AlBrS (R3m) by MS0 (remark: doubtful: it includes the strain energy of another functional's geometry) -> energy difference ΔE with respect to the P21/m phase 22.41 meV atom⁻¹